An ordered monolayer of the carboxylic acid C12H24O2 (R-COOH → RCOO* + H*, R = undecyl, H* on a surface anion) on rutile SnO₂, clean (110) surface was studied in BEEF-vdW on rev-vdW-DF2 geometries (remark: not checked against measurements; sensitive to the slab's thickness; a small difference, which magnifies errors), where its differential reaction energy per molecule from 2.33 to 3.11 molecules/nm² (negative = favorable) equals -2.1 eV. Within r²SCAN+rVV10 on rev-vdW-DF2 geometries, an ordered monolayer of the phosphonic acid C4H11O3P (R-PO(OH)2 → RPO3H* + ½ H2, R = butyl) on pristine Ti(0001) (remark: not checked against measurements; r2SCAN+rVV10's magnetism here may be an artefact; a small difference, which magnifies errors; at one density or more, without spin, though the layer may be magnetic; at one density or more, a packing that reacted further is lower, so the layer may not last) is found to have a differential reaction energy per molecule from 3.37 to 3.85 molecules/nm² (negative = favorable) of -3.9 eV. An ordered monolayer of the thiol C6H5F9S (R-SH → RS* + ½ H2, R = 1H,1H,2H,2H-perfluorohexyl) on bare TiN(100) was studied in r²SCAN+rVV10 on rev-vdW-DF2 geometries (remark: not checked against measurements; a small difference, which magnifies errors), where its differential reaction energy per molecule from 2.80 to 3.20 molecules/nm² (negative = favorable) equals -2.0 eV and its differential reaction energy per molecule from 3.20 to 3.74 molecules/nm² (negative = favorable) equals -1.4 eV. An ordered monolayer of the alkene C12H7F17 (Si-H* + R-CH=CH2 → Si-CH2CH2R*, R = 1H,1H,2H,2H-perfluorodecyl) on H/Si(110) (1 ML, on-top sites) was studied in optB88-vdW on rev-vdW-DF2 geometries (remark: not checked against measurements; a small difference, which magnifies errors), where its differential reaction energy per molecule from 2.39 to 3.19 molecules/nm² (negative = favorable) equals -2.6 eV. An ordered monolayer of the thiol C18H38S (R-SH → RS* + ½ H2, R = octadecyl) on bare Ta(110) was studied in rev-vdW-DF2 (remark: not checked against measurements; a small difference, which magnifies errors), where its differential reaction energy per molecule from 3.72 to 4.35 molecules/nm² (negative = favorable) equals -3.7 eV and its differential reaction energy per molecule from 4.35 to 5.21 molecules/nm² (negative = favorable) equals -3.2 eV. Within optB88-vdW on rev-vdW-DF2 geometries, an ordered monolayer of the carboxylic acid C19H38O2 (R-COOH → RCOO* + ½ H2, R = octadecyl) on bare WC(0001), ending in W (remark: not checked against measurements; a small difference, which magnifies errors; at one density or more, a carboxylate has bent over, and binds through its carbon too) is found to have a differential reaction energy per molecule from 3.90 to 4.55 molecules/nm² (negative = favorable) of -4.4 eV and a differential reaction energy per molecule from 4.55 to 5.47 molecules/nm² (negative = favorable) of -4.8 eV. An ordered monolayer of the thiol C6H6S (R-SH → RS* + H*, R = phenyl, H* on a surface anion) on bare β-Ga2O3(010) was studied in optB88-vdW on rev-vdW-DF2 geometries (remark: not checked against measurements; the uncoated surface has a lower, rebuilt form; a small difference, which magnifies errors), where its differential reaction energy per molecule from 1.46 to 2.91 molecules/nm² (negative = favorable) equals -2.3 eV and its differential reaction energy per molecule from 2.91 to 4.37 molecules/nm² (negative = favorable) equals -1.8 eV. An ordered monolayer of the thiol C4H10S (R-SH → RS* + H*, R = butyl, H* on a surface anion) on bare rutile GeO2(110) was studied in rev-vdW-DF2 (remark: not checked against measurements; sensitive to the slab's thickness; a small difference, which magnifies errors), where its differential reaction energy per molecule from 2.80 to 3.74 molecules/nm² (negative = favorable) equals -0.6 eV. An ordered monolayer of the carboxylic acid C11H5F17O2 (R-COOH → RCOO* + ½ H2, R = 1H,1H,2H,2H-perfluorodecyl) on bare W(110) was studied in BEEF-vdW on rev-vdW-DF2 geometries (remark: not checked against measurements; a small difference, which magnifies errors; at one density or more, a carboxylate has bent over, and binds through its carbon too), where its differential reaction energy per molecule from 2.36 to 2.83 molecules/nm² (negative = favorable) equals -2.6 eV and its differential reaction energy per molecule from 2.83 to 3.54 molecules/nm² (negative = favorable) equals -3.1 eV. Within rev-vdW-DF2, an ordered monolayer of the phosphonic acid C6H2F5O3P (R-PO(OH)2 → RPO3H* + ½ H2, R = pentafluorophenyl) on pristine Rh(111) (remark: not checked against measurements; a small difference, which magnifies errors) is found to have a differential reaction energy per molecule from 2.68 to 3.22 molecules/nm² (negative = favorable) of -2.3 eV and a differential reaction energy per molecule from 3.22 to 4.02 molecules/nm² (negative = favorable) of -2.5 eV. Within r²SCAN+rVV10 on rev-vdW-DF2 geometries, an ordered monolayer of the carboxylic acid C13H10O2 (R-COOH → RCOO* + H*, R = biphenyl-4-yl, H* on a surface anion) on pristine AlN(101̄0) (remark: not checked against measurements; a small difference, which magnifies errors) is found to have a differential reaction energy per molecule from 2.59 to 3.24 molecules/nm² (negative = favorable) of -6.1 eV and a differential reaction energy per molecule from 3.24 to 4.32 molecules/nm² (negative = favorable) of -3.2 eV. Within optB88-vdW on rev-vdW-DF2 geometries, an ordered monolayer of the sulfonic acid C6H6O3S (R-SO3H → RSO3* + ½ H2, R = phenyl) on pristine Cu(100) (remark: not checked against measurements; a small difference, which magnifies errors) is found to have a differential reaction energy per molecule from 3.94 to 4.51 molecules/nm² (negative = favorable) of -1.9 eV and a differential reaction energy per molecule from 4.51 to 5.26 molecules/nm² (negative = favorable) of -0.1 eV. Within BEEF-vdW on rev-vdW-DF2 geometries, an ordered monolayer of the carboxylic acid C12H24O2 (R-COOH → RCOO* + ½ H2, R = undecyl) on pristine Pt(111) (remark: not checked against measurements; a small difference, which magnifies errors) is found to have a differential reaction energy per molecule from 3.75 to 4.28 molecules/nm² (negative = favorable) of 0.3 eV and a differential reaction energy per molecule from 4.28 to 5.00 molecules/nm² (negative = favorable) of 0.0 eV. Within BEEF-vdW on rev-vdW-DF2 geometries, an ordered monolayer of the thiol C6HF5S (R-SH → RS* + ½ H2, R = pentafluorophenyl) on pristine Ir(111) (remark: not checked against measurements; a thicker slab probably binds a little more strongly; a small difference, which magnifies errors; at one density or more, a ring has leant over, and binds through its carbons) is found to have a differential reaction energy per molecule from 2.62 to 3.14 molecules/nm² (negative = favorable) of -2.0 eV and a differential reaction energy per molecule from 3.14 to 3.93 molecules/nm² (negative = favorable) of -1.6 eV. Within r²SCAN+rVV10 on rev-vdW-DF2 geometries, an ordered monolayer of the thiol C6H6S (R-SH → RS* + H*, R = phenyl, H* on a surface anion) on bare (101)-oriented anatase TiO₂ substrate (remark: not checked against measurements; a small difference, which magnifies errors; at one density or more, not every molecule is bonded to the surface; at one density or more, protons moved, so the layer isn't quite the equation's product) is found to have a differential reaction energy per molecule from 3.45 to 5.17 molecules/nm² (negative = favorable) of -0.4 eV. Within optB88-vdW on rev-vdW-DF2 geometries, an ordered monolayer of the carboxylic acid C7H6O2 (R-COOH → RCOO* + ½ H2, R = phenyl) on bare θ-TaN(0001), ending in Ta (remark: not checked against measurements; the uncoated surface has a lower, rebuilt form; a small difference, which magnifies errors; at one density or more, a carboxylate has bent over, and binds through its carbon too; at one density or more, a packing with broken molecules is lower, so the layer may not last; at one density or more, a ring has leant over, and binds through its carbons) is found to have a differential reaction energy per molecule from 3.84 to 4.48 molecules/nm² (negative = favorable) of -2.7 eV.